Simulation summary

* BaCaTe4 in P4/nbm, (100) surface, 3.4 Å film: PBEsol conduction band minimum below the vacuum level 3.73 eV
* Na3Sr2CaSb2Bi(0 1 0) surface in Amm2, thickness t = 13.9 Å: HISS conduction band minimum below the vacuum level 1.99 eV
* Cd2Zn3S5(1 0 0) surface in C2, thickness t = 13.2 Å: r²SCAN conduction band minimum below the vacuum level 4.31 eV
* AcSCl(1 1 0) surface in F-43m, thickness t = 7.4 Å: r2SCAN+rVV10 conduction band minimum below the vacuum level 1.48 eV